r2SCAN predicts that a sheet of WMoS3Se (+2% uniaxial strain in its plane, at right angles to a shortest lattice vector, other dimensions held) has a mean electron effective mass of 0.36 electron masses.

r2SCAN predicts that LiNbN2 [R-3m] has a formation energy of -0.9 eV per atom.

PBEsol predicts that MgPb4Zn2Te7 [Imm2] (remark: doubtful: the gap is so narrow that the bands may be inverted) has a hole mass (harmonic mean over directions) of 0.527 m_e.

LDA predicts that TeO2 [P-421m] (remark: doubtful: it includes the strain energy of another functional's geometry) has a formation energy of -1.3 eV per atom. As measured, TeO2 (P41212) has a formation enthalpy of -321 kJ/mol (298 K).

PBEsol predicts that CrPt [Pmma] has a net magnetic moment of 0.0 μB per atom.

r2SCAN predicts that RbMgP [P4/nmm] has a mean electron effective mass of 0.21 electron masses.

HSE06 predicts that GaB2As3 [P63mc] (+1% biaxial strain in the (0001) plane) has a calculated band gap of 0.7 eV.

rVV10 gives CuSnO2 [C2/m] a volume of 18 Å³ per atom.

PBEsol+DMFT predicts that MgCrSi4O10 [P4/ncc] has a calculated band gap of 3.9 eV.

AM05+SOC gives AuPd2CuSn2 [P3m1] a density of states within about 0.2 eV of the Fermi level of 0.335 states/eV per atom.

r2SCAN gives ZrGeO4 [P21/c] (remark: doubtful: the result may have an error that comes from the set-up or the analysis) a mean electron effective mass of 0.80 electron masses.

PBEsol+DMFT gives Co2Pt3Ni2 [I4mm] (+1.2% uniaxial strain along [110]) a largest lasting moment of a d shell in the paramagnet of 1.411 μB, a largest instantaneous moment of a d shell of 1.826 μB and a mass enhancement of the quasiparticles of 2.903.

r2SCAN predicts that Pb2SiS4 [P21/m] has a formation energy of -0.8 eV per atom.

LDA predicts that Ba2SrMgS4 [P2/m] has a formation energy of -2.1 eV per atom.

GAM gives Co3CuAl2 [P3m1] (at 4.5 GPa) (remark: doubtful) a volume of 12 Å³ per atom.

PBEsol gives V5Ru [P4/mmm] a bulk modulus of 225 GPa.